{"formula": "Ni(CH2CHCH2)Cp adsorbed on Ni/Si-terminated NiSi(111) precovered with 2.6 N(CH3)2 per nm²", "case": "1.16 nm² cell", "xc": "optB88-vdW//rev-vdW-DF2", "remark": "the same calculation in rev-vdW-DF2 missed its lab check on clean surfaces", "ΔE_f (ref. gaseous Ni(C3H5)(C5H5)) [eV]": -1.46}
{"formula": "CCHCHCC adsorbed on Rh(211) precovered with 16.9 O per nm²", "case": "1.07 nm² cell", "xc": "r²SCAN+rVV10//rev-vdW-DF2", "remark": "the same calculation in rev-vdW-DF2 missed its lab check on clean surfaces; the surface itself rearranges; the energy of spin polarization is rev-vdW-DF2's; the layer rearranges into a higher form than its reference, and a lower one may exist; the layer has a lower arrangement that the search missed; may include a further rebuilding of the surface; the layer is metastable; the slab's lower magnetic state isn't used", "reaction energy of formation from gaseous CH4 and gaseous H2 [eV]": 7.93, "weakening of adsorption relative to the clean surface (positive if weaker) [eV]": 2.53}
{"formula": "O-site N in amorphous Ga-Zn mixed oxide ([Ga]:[Zn] = 5:1)", "case": "O site, pre-defect bonds to Ga of 1.84/1.88/1.90 Å, E_F = E_C, vs. ½N2 and ½O2", "xc": "r2SCAN meta-GGA", "remark": "a learned potential made the glass; not checked against measurements, and a related check on crystals missed; one site in one model", "E^f (q = +1) [eV]": 6.21, "E^f (q = -1) [eV]": 3.32}
{"formula": "SiH3 adsorbed on Si-terminated NiSi2(111) precovered with 9.5 Cl per nm²", "case": "1.15 nm² cell", "xc": "rev-vdW-DF2", "remark": "this method missed its lab check on clean surfaces; the surface itself rearranges; the layer rearranges into a higher form than its reference, and a lower one may exist", "reaction energy of formation from gaseous SiH4 and gaseous H2 [eV]": 0.41, "weakening of adsorption relative to the clean surface (positive if weaker) [eV]": 1.06}
{"formula": "CH3CCHC adsorbed on the Ir (100) facet", "xc": "RPBE//rev-vdW-DF2", "remark": "the same calculation in rev-vdW-DF2 missed its lab check", "reaction energy of formation from gaseous CH4 and gaseous H2 [eV]": 4.43}
{"formula": "CH2C adsorbed on the Al/Cu-terminated (101) surface of θ-CuAl2", "xc": "optB88-vdW//rev-vdW-DF2", "remark": "the same calculation in rev-vdW-DF2 missed its lab check; the surface itself rearranges", "reaction energy of formation from gaseous CH4 and gaseous H2 [eV]": 2.73}
{"formula": "interstitial O near the interface of orthorhombic Hf0.5Zr0.5O2(100) on amorphous SiO2", "case": "1.6 Å into the orthorhombic Hf0.5Zr0.5O2 from interface 2, bonded to 2 Hf + 1 O + 1 Zr at charge +2, bonded to 1 Hf + 2 Zr at charge -2, Fermi level at the VBM of orthorhombic Hf0.5Zr0.5O2, against O2 molecules", "xc": "HSE06 hybrid DFT", "remark": "one site in one model; its depth differs with its charge; not checked against measurements", "defect formation energy E_f for q = +2 [eV]": -0.76}
{"formula": "atomic H adsorbed on Al/Ni-terminated NiAl(110) precovered with 14.9 H per nm²", "case": "0.94 nm² surface supercell", "xc": "rev-vdW-DF2", "remark": "this method missed its lab check on clean surfaces; the layer rearranges into a higher form than its reference, and a lower one may exist", "energy of formation from H2(g) [eV]": -0.11, "weakening of adsorption relative to the clean surface (positive if weaker) [eV]": 0.19}
{"formula": "interstitial Si near the interface of Si4O5N2 on Si(001)", "case": "1.6 Å into the Si from interface 1, bonded to 5 Si at charge +2, bonded to 4 Si at charge -1, Fermi level at the VBM of Si, against Si", "xc": "r2SCAN meta-GGA", "remark": "one site in one model; the defect moves or rebonds away from this site; not checked against measurements", "defect formation energy E_f for q = +1 [eV]": 3.01, "defect formation energy E_f for q = 0 [eV]": 3.13, "defect formation energy E_f for q = -1 [eV]": 4.27}
{"formula": "SiH2CH3 on the Si/Ti-terminated (0001) surface of Ti5Si3", "xc": "optB88-vdW//rev-vdW-DF2", "remark": "the same calculation in rev-vdW-DF2 missed its lab check; the program warned about an electronic state", "formation energy relative to CH4(g), SiH4(g) and H2(g) [eV]": -1.85}
{"formula": "Ga_Hf near the a-HfO2/a-InGaZnO4 interface", "case": "0.6 Å into the amorphous HfO2 from interface 2, at a site bonded to 8 O, Fermi level at the VBM of amorphous InGaZnO4, against α-Ga and hcp Hf", "xc": "HSE06 hybrid DFT", "remark": "one site in one model; a hybrid's energy for a metal is a doubtful reference; not checked against measurements", "defect formation energy E_f for q = +1 [eV]": 5.56, "defect formation energy E_f for q = 0 [eV]": 7.28, "defect formation energy E_f for q = -1 [eV]": 8.73}
{"formula": "Sc(cyclo[CCHCHCHCH])(Me-amd)Cp adsorbed on Sc/Si-terminated ScSi(010) (axes c < a < b)", "case": "Me-amd: N,N'-dimethylacetamidinate", "xc": "r²SCAN+rVV10//rev-vdW-DF2", "remark": "the same calculation in rev-vdW-DF2 missed its lab check; an adsorbate's ring lies on the surface, and has nearly left its metal", "formation energy relative to Sc(s), CH4(g), NH3(g) and H2(g) [eV]": 11.72}
{"formula": "O vacancy near the Al2O3/Ga-terminated GaAs(001) interface", "case": "1.3 Å into the amorphous Al2O3 from interface 2, the lower cation-terminated (001) face of GaAs against Al2O3, at a site bonded to 2 Al + 1 Ga, Fermi level at the VBM of GaAs, against O2 molecules", "xc": "HSE06 hybrid DFT", "remark": "one site in one model; not checked against measurements", "defect formation energy E_f for q = +1 [eV]": 3.69, "defect formation energy E_f for q = 0 [eV]": 4.42}
{"formula": "H_i near the SiO2/GaN(1-100) interface", "case": "3.5 Å into the amorphous SiO2 from interface 2, bonded to 1 O at charge +1, bonded to 1 Si at charge -1, Fermi level at the VBM of GaN, against H2 molecules", "xc": "HSE06 hybrid DFT", "remark": "one site in one model; not checked against measurements", "defect formation energy E_f for q = 0 [eV]": 2.36, "defect formation energy E_f for q = -1 [eV]": 3.76}
{"formula": "adsorbed O atom on δ-phase Ni2Si(100) (setting b < a < c) with Ni termination and a precoverage of 13.4 Si per nm²", "case": "1.05 nm² surface supercell", "xc": "r²SCAN+rVV10//rev-vdW-DF2", "remark": "the same calculation in rev-vdW-DF2 missed its lab check on clean surfaces", "reaction energy of formation from gaseous H2O and gaseous H2 [eV]": -1.69, "weakening of adsorption relative to the clean surface (positive if weaker) [eV]": -1.34}
{"formula": "interstitial Cl in amorphous In-Ga-Zn oxide (In:Ga:Zn = 2:3:1)", "case": "at a site where it rests at charge -1 as a chloride ion, with Cl bonded to Zn at 2.40 Å, In at 2.50 Å, Fermi level at the conduction band minimum, against ½Cl2", "xc": "r2SCAN meta-GGA", "remark": "a learned potential made the glass; not checked against measurements; one site in one model; includes a lasting rearrangement of the glass", "E^f (q = -1) [eV]": -1.85}
{"formula": "Ru(PF3) adsorbed on Al/Ru-terminated RuAl(110)", "xc": "RPBE//rev-vdW-DF2", "remark": "the same calculation in rev-vdW-DF2 missed its lab check", "formation energy relative to Ru(s), HF(g), PH3(g) and H2(g) [eV]": -0.64}
{"formula": "O atom in an interstitial position near the boundary between monoclinic HfO2(001) and amorphous SiO2", "case": "2.1 Å into the monoclinic HfO2 from interface 1, bonded to 1 O at charge +2, bonded to 1 Hf + 2 Si at charge -2, Fermi level at the VBM of monoclinic HfO2, against O2 molecules", "xc": "HISS", "remark": "one site in one model; includes a wider rearrangement of the stack; the defect moves or rebonds away from this site; its depth differs with its charge; not checked against measurements", "defect formation energy E_f for q = +2 [eV]": -3.99}
{"formula": "interstitial sodium near the interface of SiO2 on Si3N4", "case": "4.8 Å into the amorphous Si3N4 from interface 2, bonded to 1 H + 3 N at charge +1, Fermi level at the VBM of amorphous Si3N4, against bcc Na", "xc": "r2SCAN meta-GGA", "remark": "one site in one model; not checked against measurements", "defect formation energy E_f for q = +1 [eV]": -3.16}
{"formula": "SiHI2 adsorbate on Si-terminated NbSi2(10-12) bearing 16.3 F atoms nm⁻²", "case": "1.53 nm² surface supercell", "xc": "RPBE//rev-vdW-DF2", "remark": "the same calculation in rev-vdW-DF2 missed its lab check on clean surfaces; the surface itself rearranges; the layer rearranges into a lower form than its reference; the layer has a lower arrangement that the search missed; may include a further rebuilding of the surface", "formation energy relative to HI(g), SiH4(g) and H2(g) [eV]": -1.33}
{"formula": "interstitial H near the interface of GeO2 on Ge(110)", "case": "1.3 Å into the amorphous GeO2 from interface 2, bonded to 1 O at charge +1, bonded to 1 O at charge -1, Fermi level at the VBM of Ge, against H2 molecules", "xc": "HISS", "remark": "one site in one model; its rebonding leaves an atom further out short of a bond; the H stays a proton, with its electrons on the stack's own atoms; not checked against measurements", "defect formation energy E_f for q = 0 [eV]": 0.84}
{"formula": "interstitial H near the interface of amorphous Al2O3 on monolayer WSe2", "case": "3.3 Å into the amorphous Al2O3 from interface 2, bonded to 1 O at charge +1, bonded to 2 Al at charge -1, Fermi level at the VBM of monolayer WSe2, against H2 molecules", "xc": "r²SCAN+rVV10", "remark": "one site in one model; not checked against measurements", "defect formation energy E_f for q = -1 [eV]": 1.17}
{"formula": "CH2NH2/Ni2Al3(10-11) (Al-terminated)", "xc": "optB88-vdW//rev-vdW-DF2", "remark": "the same calculation in rev-vdW-DF2 missed its lab check", "formation energy relative to CH4(g), NH3(g) and H2(g) [eV]": -0.37}
{"formula": "H interstitial (H_i) near the interface, o-Hf0.5Zr0.5O2(100) on a-Al2O3", "case": "1.4 Å into the amorphous Al2O3 from interface 1, bonded to 1 O at charge +1, bonded to 1 Hf + 1 Zr at charge -1, Fermi level at the VBM of orthorhombic Hf0.5Zr0.5O2, against H2 molecules", "xc": "HISS", "remark": "one site in one model; its depth differs with its charge; not checked against measurements", "defect formation energy E_f for q = +1 [eV]": -4.35, "defect formation energy E_f for q = -1 [eV]": 5.52}
{"formula": "Ge-for-Si substitution in the near-interface region of SiO2 on polar-oriented 4H-SiC", "case": "1.1 Å into the amorphous SiO2 from interface 2, the C face, (000-1), of 4H-SiC against SiO2, at a site bonded to 1 C + 3 O, Fermi level at the VBM of 4H-SiC, against Ge and Si", "xc": "HISS", "remark": "one site in one model; not checked against measurements", "defect formation energy E_f for q = 0 [eV]": 3.58}
{"formula": "extra H₂O molecule, whole or dissociated into two OH groups, in amorphous In-Ga oxide (In:Ga = 3:1)", "case": "at a site beside a void where it rests at charge 0 as two hydroxyls, with O bonded to In at 2.06 Å, In at 2.16 Å, and O bonded to In at 2.17 Å, In at 2.21 Å, Fermi level at the conduction band minimum, against water vapour", "xc": "DD-PBE0", "remark": "a learned potential made the glass; not checked against measurements, and a related check on crystals missed; without dispersion; one site in one model; includes a lasting rearrangement of the glass", "E^f (q = 0) [eV]": -0.90}
{"formula": "Co(iPr-dad) adsorbed on Co/Si-terminated CoSi(100) precovered with 15.4 Si per nm²", "case": "1.56 nm² cell, iPr-dad: 1,4-diisopropyl-1,4-diazabutadiene", "xc": "r²SCAN+rVV10//rev-vdW-DF2", "remark": "the same calculation in rev-vdW-DF2 missed its lab check on clean surfaces; the surface itself rearranges; the layer rearranges into a higher form than its reference, and a lower one may exist; the layer is metastable; the slab's lower magnetic state isn't used", "formation energy relative to Co(s), CH4(g), NH3(g) and H2(g) [eV]": 6.28}
{"formula": "Ga_Al near the a-Al2O3/a-InGaZnO4 interface", "case": "4.9 Å into the amorphous Al2O3 from interface 2, at a site bonded to 5 O, Fermi level at the VBM of amorphous InGaZnO4, against α-Ga and fcc Al", "xc": "HSE06 hybrid DFT", "remark": "one site in one model; a hybrid's energy for a metal is a doubtful reference; not checked against measurements", "defect formation energy E_f for q = 0 [eV]": 2.97}
{"formula": "CH2N on Ru/Si-terminated CsCl-type RuSi(110) precovered with 14.4 Si atoms per square nanometre", "case": "0.97 nm² surface supercell", "xc": "r²SCAN+rVV10//rev-vdW-DF2", "remark": "the same calculation in rev-vdW-DF2 missed its lab check on clean surfaces", "formation energy relative to CH4(g), NH3(g) and H2(g) [eV]": 0.61, "weakening of adsorption relative to the clean surface (positive if weaker) [eV]": -0.57}
{"formula": "V_Ge near the interface of a pseudomorphic Ge film on Si(001)", "case": "in Ge, 3.6 Å from interface 1, site coordinated by 4 Ge, E_F at the Ge VBM, chemical potential referenced to Ge", "xc": "r2SCAN meta-GGA", "remark": "one site in one model; not checked against measurements", "defect formation energy E_f for q = 0 [eV]": 1.70, "defect formation energy E_f for q = -1 [eV]": 1.57, "defect formation energy E_f for q = -2 [eV]": 1.64}
{"formula": "interstitial H near the interface of amorphous SiO2 on β-Ga2O3(010)", "case": "0.0 Å into the β-Ga2O3 from interface 2, bonded to 1 O at charge +1, bonded to 1 Ga at charge -1, Fermi level at the VBM of β-Ga2O3, against H2 molecules", "xc": "HISS", "remark": "one site in one model; the H stays a proton, with its electrons on the stack's own atoms; not checked against measurements", "defect formation energy E_f for q = 0 [eV]": -0.58}
{"formula": "SiH3SiHSiH3 adsorbed on a CoSi2(111) slab, Si-terminated and precovered with 3.4 EtCp per nm²", "case": "1.49 nm² surface supercell", "xc": "RPBE//rev-vdW-DF2", "remark": "the same calculation in rev-vdW-DF2 missed its lab check on clean surfaces; an adsorbate has partly split; the layer has a lower arrangement that the search missed", "reaction energy of formation from gaseous SiH4 and gaseous H2 [eV]": 2.38}